[r²SCAN] face-centered cubic Ni: bulk modulus K = 216 GPa [experimental value: bulk modulus 188 GPa (fcc, 0 K)]
[rigid-ion Morse (force field)] GeO8Zr3 [Cmmm], on the lattice of Sn3GeO8: bulk modulus K = 347 GPa
[MACE-MPA-0 (machine-learned potential)] MgO8Pt6Sr [Pm-3]: bulk modulus K = 177 GPa
[PET-MAD-S 1.6 (machine-learned potential)] MoSe4Ti [Imma]: bulk modulus K = 59 GPa
[MACE-MPA-0 (machine-learned potential)] AlCuPt6 [P4/mmm]: bulk modulus K = 218 GPa
[PET-OMat-S (machine-learned potential)] RuSiW [P-62m]: bulk modulus K = 258 GPa
[GGA-PBEsol] chalcopyrite MgSiAs2 [I-42d]: bulk modulus K = 63 GPa
[SevenNet-l3i5 (machine-learned potential)] Fe2O6Sr3Zn [P4/mmm]: bulk modulus K = 94 GPa